compound; space group; case; theory; remark; result
potassium lithium oxide KLiO; P4/nmm, #129; -; r2SCAN; -; mean electron mass 0.56 m_e
cesium silver iodide CsAgI2; I-4m2, #119; temperature: 300; PET-MAD, anharmonic (SCPH), static frequency at 300 K (on a structure that the potential relaxed and DFT didn't); -; static frequency of the lowest optical mode at Γ at 300 K by SCPH in a learned potential 35 cm⁻¹
cesium tantalum sulfide CsTaS3; P63mc, #186; -; r2SCAN+rVV10; -; "density-of-states mass of the electrons 1.87 mₑ; electron mass in the lightest direction 1.42 mₑ; electron mass in the heaviest direction 1.79 mₑ; electrons' distance to the next band at their edge 1.45 eV; density-of-states mass of the holes 1.20 mₑ; hole mass in the lightest direction 1.20 mₑ"
NaCa3Ag2P3; Amm2; -; HSE06; -; calculated band gap 1.02 eV
ordered Hf0.25Ti0.75N; Pm-3m, #221; -; r2SCAN, from the optical spectrum; -; plasma energy of the free electrons 7.64 eV
BaSb3; C2/m; -; r2SCAN+rVV10; -; net moment 0.00 μB/atom
titanium antimonide TiSb2; I4/mcm, #140; -; phonons alone in r2SCAN, at 300 K; -; mean free path of electrons at 300 K in r2SCAN 16.4 nm
CsZnTaTe4; I-4; -; r2SCAN; without LO-TO splitting; top optical phonon 229 cm-1